Computed values

Compound	Symmetry	Method	Remark	ΔH$_{mix}$ relative to Sc$_4$C$_3$ (I$\bar{4}$3d) and Sc$_4$Si$_3$ (I$\bar{4}$3d) [meV atom⁻¹]
CSc$_8$Si$_5$	I$\bar{4}$	HSE06 hybrid DFT	doubtful: the cell and its end members may not have kept one structure	85.23